Calculated properties

Task: estimate the PBEsol on r2SCAN+rVV10 geometries result for CaZrO3 with the perovskite structure ((110) film at -2% biaxial strain, space group Pnma, pseudocubic axes a ≤ b) (remark: not checked against measurements).
Answer: average a-axis dynamical effective charge of calcium 2.45 e, average Ca Born charge Z* parallel to b 2.45 e, Born effective charge along c averaged over all Ca ions 2.33 e, average a-axis dynamical effective charge of zirconium 5.83 e, average Zr Born charge Z* parallel to b 5.83 e and Born effective charge along c averaged over all Zr ions 5.76 e

Q: What does PBEsol on r2SCAN+rVV10 geometries give for perovskite SrTiO3 with 6 Sr replaced by Ca in a supercell of 8 formula units (one quasi-random cell, stress-free, space group P42mc, pseudocubic axes a ≤ b ≤ c) (remark: not checked against measurements)?
A: The average a-axis dynamical effective charge of calcium is 2.50 e, the average Ca Born charge Z* parallel to b is 2.50 e, the Born effective charge along c averaged over all Ca ions is 2.56 e, the average a-axis dynamical effective charge of strontium is 2.45 e, the average Sr Born charge Z* parallel to b is 2.45 e and the Born effective charge along c averaged over all Sr ions is 2.60 e.

Task: estimate the PBEsol on r2SCAN+rVV10 geometries result for rocksalt-structured CaO (stress-free, space group Fm-3m, pseudocubic axes a ≤ b ≤ c) (remark: not checked against measurements).
Answer: average a-axis dynamical effective charge of calcium 2.36 e, average Ca Born charge Z* parallel to b 2.36 e, Born effective charge along c averaged over all Ca ions 2.36 e, average a-axis dynamical effective charge of oxygen -2.36 e, average O Born charge Z* parallel to b -2.36 e and Born effective charge along c averaged over all O ions -2.36 e

Q: What does PBEsol on r2SCAN+rVV10 geometries give for RP-structured Ca2ZrO4 ((001) film at 0% biaxial strain, space group Pbca, the ideal Ruddlesden-Popper cell's axes a ≤ b) (remark: not checked against measurements)?
A: The average a-axis dynamical effective charge of calcium is 2.31 e, the average Ca Born charge Z* parallel to b is 2.31 e, the Born effective charge along c averaged over all Ca ions is 2.52 e, the average a-axis dynamical effective charge of zirconium is 5.71 e, the average Zr Born charge Z* parallel to b is 5.71 e and the Born effective charge along c averaged over all Zr ions is 4.86 e.

Task: estimate the PBEsol on r2SCAN+rVV10 geometries result for perovskite CaHfO3 ((001) film at -3% biaxial strain, space group P21/m, pseudocubic axes a ≤ b) (remark: not checked against measurements).
Answer: average a-axis dynamical effective charge of calcium 2.43 e, average Ca Born charge Z* parallel to b 2.33 e, Born effective charge along c averaged over all Ca ions 2.48 e, average a-axis dynamical effective charge of hafnium 5.71 e, average Hf Born charge Z* parallel to b 5.57 e and Born effective charge along c averaged over all Hf ions 5.53 e

Q: What does PBEsol on r2SCAN+rVV10 geometries give for perovskite CaTiO3 ((001) film at +1% biaxial strain, space group P1, pseudocubic axes a ≤ b) (remark: not checked against measurements)?
A: The average a-axis dynamical effective charge of calcium is 2.47 e, the average Ca Born charge Z* parallel to b is 2.43 e, the Born effective charge along c averaged over all Ca ions is 2.44 e, the average a-axis dynamical effective charge of titanium is 6.66 e, the average Ti Born charge Z* parallel to b is 6.73 e and the Born effective charge along c averaged over all Ti ions is 6.98 e.

Task: estimate the PBEsol on r2SCAN+rVV10 geometries result for perovskite BaZrO3 with 6 Ba replaced by Ca in a supercell of 8 formula units (one quasi-random cell, stress-free, space group P42mc, pseudocubic axes a ≤ b ≤ c) (remark: not checked against measurements).
Answer: average a-axis dynamical effective charge of calcium 2.45 e, average Ca Born charge Z* parallel to b 2.51 e, Born effective charge along c averaged over all Ca ions 2.51 e, average a-axis dynamical effective charge of barium 2.74 e, average Ba Born charge Z* parallel to b 2.64 e and Born effective charge along c averaged over all Ba ions 2.64 e

Task: estimate the PBEsol on r2SCAN+rVV10 geometries result for RP-structured Ca4Zr3O10 (stress-free, space group P21/c, the ideal Ruddlesden-Popper cell's axes a ≤ b) (remark: not checked against measurements; the Ruddlesden-Popper cell can't hold tilts that may lower it).
Answer: average a-axis dynamical effective charge of calcium 2.37 e, average Ca Born charge Z* parallel to b 2.37 e, Born effective charge along c averaged over all Ca ions 2.47 e, average a-axis dynamical effective charge of zirconium 5.77 e, average Zr Born charge Z* parallel to b 5.77 e and Born effective charge along c averaged over all Zr ions 5.35 e